Computed values

low-density a-InGaZnO<sub>4</sub> model with ρ = 5.53 g·cm⁻³, 10 O atoms (those within 4 Å of the defect) at an O vacancy holding one H (charge -1; as H on metal; the missing O was bonded to 1 In, 2 Ga and 1 Zn; nearest metals Ga at 1.8 Å, In at 2.5 Å, Ga at 2.5 Å, Zn at 2.7 Å and Zn at 2.9 Å) by r2SCAN (remark: not checked against measurements; a learned potential made the glass; it may ionize in a larger cell; metals trap two of the electrons, and in HSE06 such forms are almost never as stable as charge +1; includes a lasting rearrangement of the glass; without the cell's charged background, about 0.2 eV higher per unit of positive charge) → average initial-state O 1s core-level binding energy shift relative to the same atoms in the defect-free structure -0.20 eV